Computed values

| formula | space group | case | theory | volume [Å³ per atom] |
|---|---|---|---|---|
| Mg2HgSe2Te | No. 8 | - | DFT-r2SCAN | 29.5 |
| RbCrSe2 | R-3m | - | OFR2 | 24.0 |
| Y2SnC | No. 194 | -2.4% uniaxial strain along [11-20] | DFT-r2SCAN | 22.2 |
| Cd5Se4Te | R3m | - | Stillinger-Weber (force field) | 28.9 |